Computed values

Compound, Symmetry, System, Functional, Remark, Reduction of the lattice thermal conductivity at 300 K [%], Added thermal resistivity at 300 K [m K/kW]
3C-SiC, F-43m, "Al on C's site, charge +1, 2 unpaired electrons, no free-carrier scattering, 1e20 defects/cm³", r²SCAN + T-matrix and Boltzmann transport, "this method missed its lab check on dopants that give free carriers; the defect's scattering is probably a little low; leaves out scattering by the defect's spin or reorientation; may not be converged in the phonon mesh; rough, as its electronic state depends on the k-points", 63, 3.4